rev-vdW-DF2 predicts that the Si₃H₈* + Cl* → SiH₃SiH₂SiH₂* + HCl* step on Si-terminated MoSi₂(112) (tetragonal phase) at 8.1 nm⁻² Cl precoverage (slab cell with a surface area of 1.24 nm²) (remark: this method missed its lab check on clean surfaces' barriers; the surface itself rearranges; the layer has a lower arrangement that the search missed; the barrier may be too high, as the path starts above the reactants' lowest state; the layer rearranges into a higher form than its reference, and a lower one may exist; may include a further rebuilding of the surface) has an E_a relative to separately adsorbed reactants of 2.01 eV.